Computed values

Within r²SCAN+rVV10, a complex of one Hf-site Al dopant and one O vacancy at the (011)-oriented head-to-tail 90° domain wall of polar orthorhombic HfO2 (Pca21) (a twin that exchanges b and c, by the operation (a,c,b), charge +1, defect at (0.5, 0, 0.5) and (0.25, -0.25, 0.75) of the non-polar parent's cell, 3-fold O site, one defect per 74 Å² of wall, wall moving with oxygen staying in its cation tetrahedron) (remark: not checked against measurements; the periodic cell distorts the wall's potential step; the wall slides freely from some places; only estimated from the clean wall's barrier; uncorrected for its images' field, which can attract the wall) is found to have a highest overall climb for the wall to pass the defect (easier direction) of 0.556 eV and a highest overall climb for the wall to pass the defect (harder direction) of 1.514 eV.